When Zr$_3$Rh$_2$Si$_4$ (C2/m, monoclinic) is calculated with DFT-r2SCAN, the ε$_2$ at 3 eV excluding the intraband (Drude) term is 13 and the ε$_2$ at 5 eV excluding the intraband (Drude) term is 11. We ran DFT-r2SCAN on Y$_{12}$Cu$_6$Ga (Im-3, cubic) and found that its ε$_2$ at 0.5 eV excluding the intraband (Drude) term is 71, its ε$_2$ at 0.75 eV excluding the intraband (Drude) term is 54, its ε$_2$ at 1 eV excluding the intraband (Drude) term is 38, its ε$_2$ at 1.25 eV excluding the intraband (Drude) term is 34, its ε$_2$ at 1.5 eV excluding the intraband (Drude) term is 22 and its ε$_2$ at 2 eV excluding the intraband (Drude) term is 16. We ran DFT-r2SCAN on Mg$_3$AgIn$_2$ (P4/mmm, tetragonal) and found that its ε$_2$ at 0.5 eV excluding the intraband (Drude) term is 79, its ε$_2$ at 0.75 eV excluding the intraband (Drude) term is 77, its ε$_2$ at 1 eV excluding the intraband (Drude) term is 50, its ε$_2$ at 1.25 eV excluding the intraband (Drude) term is 23, its ε$_2$ at 1.5 eV excluding the intraband (Drude) term is 20 and its ε$_2$ at 2 eV excluding the intraband (Drude) term is 15. When Sr$_2$Au$_6$AlSi (R-3m, rhombohedral) is calculated with DFT-r2SCAN, the ε$_2$ at 3 eV excluding the intraband (Drude) term is 8.1 and the ε$_2$ at 5 eV excluding the intraband (Drude) term is 4.2. We ran DFT-r2SCAN on MgPd$_4$In (Cmmm, orthorhombic) and found that its ε$_2$ at 3 eV excluding the intraband (Drude) term is 8.4 and its ε$_2$ at 5 eV excluding the intraband (Drude) term is 5.4. When TiMo$_2$B$_2$ (P4/mbm, tetragonal) is calculated with DFT-r2SCAN, the ε$_2$ at 3 eV excluding the intraband (Drude) term is 19 and the ε$_2$ at 5 eV excluding the intraband (Drude) term is 14. We ran DFT-r2SCAN on Pt$_6$Zn$_2$B (Fm-3m, cubic) and found that its ε$_2$ at 3 eV excluding the intraband (Drude) term is 11 and its ε$_2$ at 5 eV excluding the intraband (Drude) term is 7.2. We ran DFT-r2SCAN on Zr$_4$IrAl (I422, tetragonal) and found that its ε$_2$ at 0.5 eV excluding the intraband (Drude) term is 127, its ε$_2$ at 0.75 eV excluding the intraband (Drude) term is 94, its ε$_2$ at 1 eV excluding the intraband (Drude) term is 60, its ε$_2$ at 1.25 eV excluding the intraband (Drude) term is 40, its ε$_2$ at 1.5 eV excluding the intraband (Drude) term is 25 and its ε$_2$ at 2 eV excluding the intraband (Drude) term is 18. When Rh$_3$IrGa$_4$ (P4/mmm, tetragonal) is calculated with DFT-r2SCAN, the ε$_2$ at 0.5 eV excluding the intraband (Drude) term is 15, the ε$_2$ at 0.75 eV excluding the intraband (Drude) term is 20, the ε$_2$ at 1 eV excluding the intraband (Drude) term is 22, the ε$_2$ at 1.25 eV excluding the intraband (Drude) term is 21, the ε$_2$ at 1.5 eV excluding the intraband (Drude) term is 16 and the ε$_2$ at 2 eV excluding the intraband (Drude) term is 15. When CoAl$_5$ (I4/mcm, tetragonal) is calculated with DFT-r2SCAN, the ε$_2$ at 3 eV excluding the intraband (Drude) term is 34 and the ε$_2$ at 5 eV excluding the intraband (Drude) term is 7.7. When Ba$_2$SbS$_3$ (Immm, orthorhombic) is calculated with r2SCAN+rVV10, the ε$_2$ at 3 eV excluding the intraband (Drude) term is 2.5 and the ε$_2$ at 5 eV excluding the intraband (Drude) term is 6.9. When ScZr$_2$Rh (I4/mmm, tetragonal) is calculated with DFT-r2SCAN, the ε$_2$ at 3 eV excluding the intraband (Drude) term is 12 and the ε$_2$ at 5 eV excluding the intraband (Drude) term is 10.